{"formula": "In-Ga-Zn oxide (amorphous, 4:1:1 metal atomic ratio)", "case": "metal with a share of the trapped electrons at interstitial H (charge -1; with two electrons trapped on metals)", "xc": "LAK on r²SCAN geometries", "remark": "such values missed their lab check, which had only other elements; a learned potential made the glass; some sites may ionize in a larger cell; some sites aren't minima in HSE06; most sites include a lasting rearrangement of the glass; most sites are probably less stable than at charge +1", "average absolute ¹¹⁵In quadrupole coupling constant C_Q for the 4 sites where In is bonded to 5 O [MHz]": 271}